CuZn2GaS4 in I-42m by r²SCAN+D3(BJ) => ΔHf -0.90 eV/atom
VPd in Pmma by mBEEF => ΔHf -0.25 eV/atom
Pb2CrSbO6 in C2/m by PBEsol => ΔHf -1.44 eV/atom
Nb3W3Ge2Si in P-62m by LDA (remark: doubtful: it includes the strain energy of another functional's geometry) => ΔHf -0.36 eV/atom
MgSc3Pd2 in P4/mmm by MS1 => ΔHf -0.67 eV/atom
ScNaTe2 in R3m by mBEEF => ΔHf -1.30 eV/atom
Ni2HfGe2 in I4/mmm by AM05 => ΔHf -0.55 eV/atom
InGaAl2Sb2As2 in Cm by HSE06 => ΔHf -0.36 eV/atom
Heusler Co2MnTi by LDA => ΔHf -0.22 eV/atom
Al4BAs5 in R3m by r2SCAN => ΔHf -0.39 eV/atom
Ta4Ru3 in P6/mmm by HSE06 (remark: doubtful: it includes the strain energy of another functional's geometry) => ΔHf -0.21 eV/atom
Sr2SbI in R-3m by PBEsol => ΔHf -1.41 eV/atom
Ti2Mo2N3 in I4/mmm by LDA => ΔHf -1.47 eV/atom
Zn3SSe2 in P3m1 by r²SCAN-L => ΔHf -0.83 eV/atom
ordered LaAl0.75Ga0.25O3 in P-1 by PBEsol => ΔHf -3.24 eV/atom
MnAs2 in Pnnm by PBEsol => ΔHf -0.26 eV/atom
NbMoSi2 in P3m1 by HSE06 => ΔHf -0.36 eV/atom
WTaRh6 in P-6m2 by vdW-DF2 (remark: doubtful: it includes the strain energy of another functional's geometry) => ΔHf -0.28 eV/atom
HfTiZnGa in I-4m2 by HSE06 => ΔHf -0.33 eV/atom
Zr5Nb3Pd2 in Amm2 by LDA (remark: doubtful: it includes the strain energy of another functional's geometry) => ΔHf -0.13 eV/atom
HfSi3CGe3 in Pmm2 by MACE-MPA-0 (machine-learned potential) => ΔHf 0.10 eV/atom
Ta3Mo5 in P-4m2 by PET-OMAD-S (machine-learned potential) => ΔHf -0.10 eV/atom
Ag3PSe4 in P-43m by HSE06 => ΔHf -0.15 eV/atom
AgScSe2 in R-3m by rMS-RPBEl => ΔHf -1.01 eV/atom